Calculated properties

Task: estimate the hybrid DFT (HSE06) result for an O self-interstitial (O_i) in m-HfO2 (charge -1, spin 1/2, about C1 symmetry, nucleus: O with 1 O at 2.03 Å and 3 Hf at 2.08 to 2.20 Å, 2.03 Å from the atom with the most spin) (remark: this charge is never the stable one).
Answer: net p spin on the atom (in its PAW sphere) 0.329 electrons